Simulation summary

At the r2SCAN molecular dynamics level, the recoil ejection of GeF from the surface of p(2×2)-reconstructed Ge(100) slab (initially adsorbate-free, tilted dimers) with F added at a surface density of 9.4 nm⁻² (outward-normal kick to the whole GeF group, 2 Ge-Ge and 2 Ge-F bonds to the surface, Ge 1.73 Å below the highest atom, 1.28 nm² cell, 0 K, one trajectory, 5.927 eV recoil) shows an out-of-plane translational kinetic energy of the GeF group at time 15.57 fs of 4.95 eV, an out-of-plane translational kinetic energy of the GeF group at time 32.73 fs of 3.39 eV, an out-of-plane translational kinetic energy of the GeF group at time 52.3 fs of 2.70 eV, an out-of-plane translational kinetic energy of the GeF group at time 75.19 fs of 2.42 eV, an out-of-plane translational kinetic energy of the GeF group at time 98.07 fs of 2.02 eV and an out-of-plane translational kinetic energy of the GeF group at time 120.95 fs of 1.69 eV.